DFT results

1. solid Sc(iPr-guan)3, P-1 molecular crystal with 2 formula units in the primitive unit cell: rev-vdW-DF2 (remark: this method missed its lab check on differences between like compounds; probably too high, as the crystal has no thermal expansion or disorder) entropy of sublimation at 298 K and 1 bar 244 J/(mol K)
2. direct conversion of solid Mo2O2Cl8 into Mo2O2Cl8 vapor, molecular solid, P-1, 1 f.u. per primitive cell: rev-vdW-DF2 (remark: this method missed its lab check on differences between like compounds; probably too high, as the crystal has no thermal expansion or disorder) entropy of sublimation at 298 K and 1 bar 207 J/(mol K)
3. solid Ni(C12H28NP2SeTe)2 (C12H28NP2SeTe has SMILES CC(C)P(=[Se])(N=P([Te-])(C(C)C)C(C)C)C(C)C), molecular solid, P-1, 1 f.u. per primitive cell: rev-vdW-DF2 (remark: this method missed its lab check on differences between like compounds; probably too high, as the crystal has no thermal expansion or disorder; a very soft mode may overstate the entropy and pressure) entropy of sublimation at 298 K and 1 bar 300 J/(mol K)
4. solid C4H9F3Si (SMILES C[Si](C)(C)C(F)(F)F), P21/m molecular crystal with 2 formula units in the primitive unit cell: rev-vdW-DF2 (remark: this method missed its lab check on differences between like compounds; probably too high, as the crystal has no thermal expansion or disorder) entropy of sublimation at 298 K and 1 bar 171 J/(mol K)
5. sublimation 1/2 Sb2Cl10(s) → Cl5Sb(g) (SMILES [Cl][Sb-]1([Cl])([Cl])([Cl])[Cl+][Sb-]([Cl])([Cl])([Cl])([Cl])[Cl+]1), P21/c molecular crystal with 4 formula units in the primitive unit cell: rev-vdW-DF2 (remark: this method missed its lab check on differences between like compounds; probably too high, as the crystal has no thermal expansion or disorder) entropy of sublimation at 298 K and 1 bar 187 J/(mol K)
6. sublimation Ga2(OSiMe3)2Cl4(s) → Ga2(OSiMe3)2Cl4(g), molecular solid, P21/c, 2 f.u. per primitive cell, assumed isostructural with the aluminum analogue: rev-vdW-DF2 (remark: this method missed its lab check on differences between like compounds; probably too high, as the crystal has no thermal expansion or disorder) entropy of sublimation at 298 K and 1 bar 239 J/(mol K)
7. solid CH3NOSi (SMILES O=C=N[SiH3]), molecular crystal, space group Pnma, 4 formula units per primitive cell: rev-vdW-DF2 (remark: this method missed its lab check on differences between like compounds; probably too high, as the crystal has no thermal expansion or disorder; a very soft mode may overstate the entropy and pressure) entropy of sublimation at 298 K and 1 bar 177 J/(mol K)
8. solid Ga2(C11H24Te2)Cl6 (C11H24Te2 has SMILES CC(C)(C)[Te]CCC[Te]C(C)(C)C), P-1 molecular crystal with 2 formula units in the primitive unit cell: rev-vdW-DF2 (remark: this method missed its lab check on differences between like compounds; probably too high, as the crystal has no thermal expansion or disorder) entropy of sublimation at 298 K and 1 bar 263 J/(mol K)
9. solid C3H6Cl6Si3 (SMILES Cl[Si]1(Cl)C[Si](Cl)(Cl)C[Si](Cl)(Cl)C1), molecular crystal, space group P-1, 2 formula units per primitive cell: rev-vdW-DF2 (remark: this method missed its lab check on differences between like compounds; probably too high, as the crystal has no thermal expansion or disorder) entropy of sublimation at 298 K and 1 bar 206 J/(mol K)
10. solid Nb(C9H20N3)(NMe2)4 (C9H20N3 has SMILES CCN=C([N-]C(C)(C)C)N(C)C), molecular solid, P21/c, 4 f.u. per primitive cell, assumed isostructural with the tantalum analogue: rev-vdW-DF2 (remark: this method missed its lab check on differences between like compounds; probably too high, as the crystal has no thermal expansion or disorder) entropy of sublimation at 298 K and 1 bar 224 J/(mol K)
11. solid Y(iPr-guan)3, P-1 molecular crystal with 2 formula units in the primitive unit cell: rev-vdW-DF2 (remark: this method missed its lab check on differences between like compounds; probably too high, as the crystal has no thermal expansion or disorder) entropy of sublimation at 298 K and 1 bar 260 J/(mol K)
12. solid Ga(MeCN)Cl3, molecular crystal, space group P21/c: rev-vdW-DF2 (remark: this method missed its lab check on differences between like compounds; probably too high, as the crystal has no thermal expansion or disorder) entropy of sublimation at 298 K and 1 bar 192 J/(mol K)